Calculated properties

We ran HSE06 on r²SCAN geometries on an O atom (bonded to 3 In and 1 Ga; to 2 In and 1 Ga without the defect; 3.19 Å from the defect) at an O vacancy holding one H (charge +1; as H on metal; the missing O was bonded to 1 In, 1 Ga and 1 Zn; nearest metals Zn at 1.8 Å, In at 2.0 Å, Ga at 2.8 Å, Zn at 3.0 Å and Zn at 3.3 Å) in amorphous InGaZnO4 of low density (5.24 g/cm³) (remark: such values missed their lab check; a learned potential made the glass; the structure isn't a minimum in HSE06) and found that its ¹⁷O quadrupolar coupling constant C_Q is 2.75 MHz.